DFT results

Crystal & Symmetry & Method & Result \\
\hline
RuCo$_2$La$_6$ & #12 & DFT (r2SCAN) & unscreened plasma frequency 2.30 eV; square root of the mean-square Fermi velocity 2.84 ×10⁵ m/s; ρλ 28.5 ×10⁻¹⁶ Ω m²; minimum plasma frequency 2.05 eV; maximum plasma energy ħω_p 2.43 eV; resistivity–mean free path product along the best axis 26.1 ×10⁻¹⁶ Ω m² \\
Rb2Cu3ZnF12 & R-3m & DFT (r2SCAN) & unscreened plasma frequency 1.19 eV; square root of the mean-square Fermi velocity 1.64 ×10⁵ m/s; ρλ 73.7 ×10⁻¹⁶ Ω m²; minimum plasma frequency 0.10 eV; maximum plasma energy ħω_p 1.46 eV; resistivity–mean free path product along the best axis 49.4 ×10⁻¹⁶ Ω m² \\
Fe$_8$As & #139 & DFT (r2SCAN) & unscreened plasma frequency 3.93 eV; square root of the mean-square Fermi velocity 3.44 ×10⁵ m/s; ρλ 12.8 ×10⁻¹⁶ Ω m²; minimum plasma frequency 3.48 eV; maximum plasma energy ħω_p 4.70 eV; resistivity–mean free path product along the best axis 9.78 ×10⁻¹⁶ Ω m² \\
InCuNiSc & #216 & DFT (r2SCAN) & unscreened plasma frequency 4.82 eV; square root of the mean-square Fermi velocity 4.95 ×10⁵ m/s; ρλ 10.8 ×10⁻¹⁶ Ω m² \\
VFeEu$_2$O$_6$ & #14 & r²SCAN+U & unscreened plasma frequency 0.44 eV; square root of the mean-square Fermi velocity 0.27 ×10⁵ m/s; ρλ 79.0 ×10⁻¹⁶ Ω m²; minimum plasma frequency 0.37 eV; maximum plasma energy ħω_p 0.48 eV; resistivity–mean free path product along the best axis 65.8 ×10⁻¹⁶ Ω m² \\
PdSeS & #12 & DFT (r2SCAN) & unscreened plasma frequency 0.72 eV; square root of the mean-square Fermi velocity 3.01 ×10⁵ m/s; ρλ 318 ×10⁻¹⁶ Ω m²; minimum plasma frequency 0.51 eV; maximum plasma energy ħω_p 0.94 eV; resistivity–mean free path product along the best axis 218 ×10⁻¹⁶ Ω m² \\
La2Cu4ZnSn & P-3m1 & DFT (r2SCAN) & unscreened plasma frequency 3.87 eV; square root of the mean-square Fermi velocity 4.13 ×10⁵ m/s; ρλ 15.8 ×10⁻¹⁶ Ω m²; minimum plasma frequency 2.63 eV; maximum plasma energy ħω_p 4.36 eV; resistivity–mean free path product along the best axis 13.1 ×10⁻¹⁶ Ω m² \\
Zn2In3Ga9 & Immm & DFT (r2SCAN) & unscreened plasma frequency 6.66 eV; square root of the mean-square Fermi velocity 9.98 ×10⁵ m/s; ρλ 11.8 ×10⁻¹⁶ Ω m²; minimum plasma frequency 6.14 eV; maximum plasma energy ħω_p 7.52 eV; resistivity–mean free path product along the best axis 9.88 ×10⁻¹⁶ Ω m² \\